Calculated properties

Formula  Space group  Theory  Result
Ba6Ag5Zn  Cmmm  r²SCAN  ρλ product along the least favorable axis 18.8 ×10⁻¹⁶ Ω m²
MnCu4Al  Cmmm, No. 65  r²SCAN  ρλ product along the least favorable axis 12.8 ×10⁻¹⁶ Ω m²; spin polarisation of the current 53 %
La4SiSb2  I-42d, No. 122  r2SCAN+rVV10  ρλ product along the least favorable axis 53.8 ×10⁻¹⁶ Ω m²; spin polarisation of the current 7 %
SrAu3Al2  Pnma, No. 62  r²SCAN  ρλ product along the least favorable axis 26.3 ×10⁻¹⁶ Ω m²
CoPt2Se6  C2/m, No. 12  r2SCAN+rVV10  ρλ product along the least favorable axis 70.8 ×10⁻¹⁶ Ω m²
CeRh6Si4  P-6m2  r²SCAN  ρλ product along the least favorable axis 26.0 ×10⁻¹⁶ Ω m²
Sc6IrZn3  P2_1/m, No. 11  r²SCAN  ρλ product along the least favorable axis 45.9 ×10⁻¹⁶ Ω m²; spin polarisation of the current 10 %
ScZrS3  P2_1/m, No. 11  r²SCAN  ρλ product along the least favorable axis 94.0 ×10⁻¹⁶ Ω m²
LaCo5Zn7  Imm2, No. 44  r²SCAN  ρλ product along the least favorable axis 22.1 ×10⁻¹⁶ Ω m²; spin polarisation of the current 65 %
Zn2Al5  C2/c, No. 15  r²SCAN  ρλ product along the least favorable axis 7.87 ×10⁻¹⁶ Ω m²
Ti2RhGa  P4/mmm, No. 123  r²SCAN  ρλ product along the least favorable axis 9.70 ×10⁻¹⁶ Ω m²; spin polarisation of the current -7 %
Ba2AgAu4Ge3  P-4m2, No. 115  r²SCAN  ρλ product along the least favorable axis 36.8 ×10⁻¹⁶ Ω m²
WNiPt3  C2/c, No. 15  r²SCAN  ρλ product along the least favorable axis 20.6 ×10⁻¹⁶ Ω m²
Sr2Ca2Pt3  R-3m, No. 166  r²SCAN  ρλ product along the least favorable axis 42.5 ×10⁻¹⁶ Ω m²
Sr4InSn3  Pmm2  r²SCAN  ρλ product along the least favorable axis 466 ×10⁻¹⁶ Ω m²
Sr2Ir2AlSi  P4mm, No. 99  r²SCAN  ρλ product along the least favorable axis 21.8 ×10⁻¹⁶ Ω m²
NbPo2  R3m, No. 160  r2SCAN+rVV10  ρλ product along the least favorable axis 336 ×10⁻¹⁶ Ω m²; spin polarisation of the current -49 %
Hf2TiRh3  Immm, No. 71  r²SCAN  ρλ product along the least favorable axis 33.7 ×10⁻¹⁶ Ω m²
Zr3Ag2Zn  P4/mmm  r²SCAN  ρλ product along the least favorable axis 31.1 ×10⁻¹⁶ Ω m²; spin polarisation of the current -6 %
Sr2Ag3Al4Sn  P-4m2, No. 115  r²SCAN  ρλ product along the least favorable axis 26.0 ×10⁻¹⁶ Ω m²
Sc5MgZn6  Immm  r²SCAN  ρλ product along the least favorable axis 21.9 ×10⁻¹⁶ Ω m²
Zr2MnFe  P4/mmm  r²SCAN  ρλ product along the least favorable axis 9.90 ×10⁻¹⁶ Ω m²; spin polarisation of the current 25 %
Mg4VRh5  P4/mmm, No. 123  r²SCAN  ρλ product along the least favorable axis 25.1 ×10⁻¹⁶ Ω m²; spin polarisation of the current -10 %
YbCmTe3  Cmcm  r2SCAN+rVV10  ρλ product along the least favorable axis 69.7 ×10⁻¹⁶ Ω m²; spin polarisation of the current -26 %
Sr2Pt2Cu  Immm, No. 71  r²SCAN  ρλ product along the least favorable axis 31.6 ×10⁻¹⁶ Ω m²
Yb2RhRuO6  C2/m, No. 12  r²SCAN  ρλ product along the least favorable axis 140 ×10⁻¹⁶ Ω m²; spin polarisation of the current -100 %
ZrAgSi  P-6m2  r²SCAN  ρλ product along the least favorable axis 33.6 ×10⁻¹⁶ Ω m²
Sr3Mg2Au3Sn  Amm2, No. 38  r²SCAN  ρλ product along the least favorable axis 48.5 ×10⁻¹⁶ Ω m²
Ti2Ge  P-62m, No. 189  r²SCAN  ρλ product along the least favorable axis 58.9 ×10⁻¹⁶ Ω m²
Ni7Pd2As2  P-1  r²SCAN  ρλ product along the least favorable axis 27.0 ×10⁻¹⁶ Ω m²
La2ScZn  Imm2  r²SCAN  ρλ product along the least favorable axis 32.1 ×10⁻¹⁶ Ω m²
Sc2PdZn  P4/mmm, No. 123  r²SCAN  ρλ product along the least favorable axis 11.3 ×10⁻¹⁶ Ω m²